Simulation summary

ωB97X-D3(BJ) run on gaseous n-C5H12⁺, doublet, cation of: pentane finished: minimum bond length d_min(C–H) = 1.098 angstrom, maximum C–H bond length = 1.129 angstrom, length of the shortest C-C bond = 1.480 angstrom, longest C–C bond distance = 1.828 angstrom